Simulation summary

r2SCAN+D4 gives NaLi4NBr2 (space group R-3m) a hole mass (harmonic mean over directions) of 1.129 m_e.

r2SCAN+D3(BJ) predicts that monoclinic AlSBr (space group C2/m) has a formation energy of -1.4 eV per atom.

PBEsol predicts that rhombohedral CuCo₃Ca₂ (space group R3̄m) (in the Ca₂Co₃Au lattice) has a density of states within about 0.2 eV of the Fermi level of 0.792 states/eV per atom, a spin polarisation near the Fermi level of -50.19 % and a largest spin moment on one atom of 1.383 μB.

r2SCAN gives CoNiZn2 (space group P4/mmm) a lattice constant a of 3.975 Å, a lattice constant c of 2.895 Å, a density of 9.017 g/cm³ and a mean distance to the nearest neighbour of 2.459 Å.

rVV10 gives trigonal Sn₃S₄Te₂ (space group P3̄m1) a lowest optical phonon at the zone centre (negative if imaginary) of 19.39 cm⁻¹.

PET-OMat-S (machine-learned potential) predicts that monoclinic ScGe₂SbS₅ (space group Cm) has a formation energy of -0.7 eV per atom.

HSE12 predicts that cubic Cu₃AsS₄ (space group P4̄3m) (+3% (111) biaxial strain) (remark: without LO-TO splitting) has a highest zone-center phonon of 368 cm⁻¹.

HSE06 gives trigonal CdAgLaSb₂ (space group P3m1) (at 2 gigapascals) a theoretical band gap of 0.5 eV.